DFT results

PET-OMat-S (machine-learned potential) gives AsNi6Sn (P4/mmm, No. 123) a lowest optical phonon frequency at Γ (imaginary shown as negative) of 109.9 cm^-1.